La₆SbO₁₂ (R3̄); r2SCAN; normalized volume derivative of the magnetic moment, (V/M)(dM/dV) 0.25; incompressibility K 130 GPa
BiPd₄La₂As₃ (P4̄m2); r2SCAN; N(E_F) with SOC 0.56 per eV per atom
C6H10Cl4N2Pt (P21/c); r2SCAN+rVV10; b-axis electron effective mass 13 m_0; effective mass of electrons at an angle of 17° to [101̄] 31 m_0
GaZr₄Ge (P4/mcc); r2SCAN (remark: metallic, and in good metals electrons carry most of the heat); Pugh's ratio B/G 1.51; compressional wave velocity 5.67 km s⁻¹; transverse wave speed c_T 3.36 km s⁻¹; average acoustic velocity 3.72 km s⁻¹; Debye temperature 407 K; κ_min 0.93 W/m-K
CuLu₂Ge₄O₁₂ (P1̄); r2SCAN+U; Lu 5d orbital occupancy per atom 1.1; occupied Lu 5d band center relative to the valence band maximum -2.88 eV; Lu 4f orbital occupancy per atom 14; occupied Lu 4f band center relative to the valence band maximum -1.62 eV; Cu 3d orbital occupancy per atom 9.2; occupied Cu 3d band center relative to the valence band maximum -3.03 eV
Ga₅Ir₄Rh (P4/mmm); r2SCAN; C11 343 GPa; C12 187 GPa; C13 195 GPa; C33 318 GPa; C44 74.1 GPa; C66 74.7 GPa
GaRh₃CaGe (P6̄m2); r2SCAN; C11 217 GPa; C12 74.2 GPa; C13 119 GPa; C33 285 GPa; C44 83.6 GPa
ZrPuB₄ (P6/mmm); r2SCAN; Bader volume averaged over Pu sites 17.4 Å3; Bader volume averaged over Zr sites 11.7 Å3; Bader volume averaged over B sites 9.4 Å3